Calculated properties

We ran r2SCAN+rVV10 on a surface Hf atom (bonded to 6 O, and to O of the adsorbate; 1.6 Å below the adsorbate-free surface's top heavy atom; one of 3 alike) beside intact adsorbed Co(CO)3(NO) on hydroxylated monoclinic HfO2(-111), with 2.3 terminal OH and 2.3 bridging OH per nm² (coverage 0.76 per nm²) (remark: a bond of the surface opens) and found that its distance from Hf to its nearest bonded O neighbour is 2.07 Å, its longest Hf-O bond distance is 2.28 Å and its substrate–adsorbate bond distance d(Hf–O) is 2.26 Å.
When the Ge(Si)–C(Si) complex in alpha-quartz SiO2 (spin state with total moment 0 μB for defect charge 0 and 1 μB for defect charge -1) is calculated with HSE (remark: one charge is never the lowest (negative U); one vibration describes it poorly; such values missed their lab check), the electron–phonon coupling strength (Huang–Rhys factor) in charge state 0, from the geometry of charge state -1 is 88, the effective phonon energy at charge 0, 0/-1 configuration coordinate is 27 meV, the effective phonon energy at charge -1, 0/-1 configuration coordinate is 31 meV and the PL band width W(0 K) for hole capture by the -1 state is 0.69 eV.
When the V(O)–Hf(Al) complex in theta-Al2O3 (charge 0, spin 1/2, on the Al site with 6 O at a mean 1.93 Å and the O site with 3 Al at a mean 1.79 Å, about Cs symmetry, nucleus: O with 3 Al at 1.78 to 1.87 Å, 3.95 Å from the atom with the most spin, mean of 2 alike) is calculated with r2SCAN on HSE06 geometries, the ¹⁷O nuclear quadrupole coupling e²Qq/h is 2.69 MHz and the local spin population from Voronoi analysis is 0.000 electrons.
When a Cl atom (bonded to Mo; Cl-Mo 2.29 Å) of intact adsorbed MoOCl4 on clean m-ZrO2(-111) (coverage = 0.75/nm2) is calculated with r2SCAN ΔSCF on r2SCAN+rVV10 geometries (remark: not checked against measurements; partly dissociated, with a bond stretched by over 18%), the Cl 2p3/2 BE shift, initial-state part (reference: Cl bonded to Mo in gas-phase MoOCl4) is -1.04 eV.
We ran DD-PBE0 on HSE06 geometries on the P(N)–Mn(Ga) complex in GaN (charge 0, spin 2, about C3v symmetry, nucleus: Ga with 3 N at 1.93 to 1.94 Å and 1 P at 2.24 Å, 3.74 Å from the atom with the most spin, mean of 3 alike) (remark: the isotropic part lacks core polarization) and found that its ⁶⁹Ga isotropic hyperfine coupling is 12.7 MHz and its b(⁶⁹Ga) (axial hf term, A∥ = a + 2b) is 1.23 MHz.
We ran harmonic transition-state theory on rev-vdW-DF2 on the reaction Rh(hfac)(CO)2* → Rh(CO)2* + hfac* on Rh(111) precovered with 2.5 CH3 per nm² (1.57 nm² cell, hfac: hexafluoroacetylacetonate) (remark: this method missed its lab check on clean surfaces' barriers; the barrier may be too high, as the path starts above the reactants' lowest state; the search may have missed a lower arrangement of the layer; may be too fast, as any rise to the separated fragments isn't counted) and found that its log10 kf(200 °C) in s⁻¹ is 3.5, its log10 kf(300 °C) in s⁻¹ is 5.3, its log10 kf(400 °C) in s⁻¹ is 6.6 and its log10 of the reactive sticking coefficient at 300 °C, neglecting site blocking by the layer is 0.0.
When H abstraction from HCHO* forming HCO* and H* on Ru(0001) functionalized with 2.5 acac per nm² (1.59 nm² cell, acac: acetylacetonate) is calculated with RPBE//rev-vdW-DF2 (remark: an adsorbed state may be short-lived), the Ea,rev (from separately adsorbed products) is 1.07 eV.
We ran r²SCAN on an added Nb atom in Ti2N [P4_2/mnm, #136] (on a Ti site, having kicked out the Ti atom) and found that its magnetic moment on the Nb atom is 0 μ_B, its relaxation volume is 13.7 Å^3 and its minimum Nb-N distance is 2.10 Å.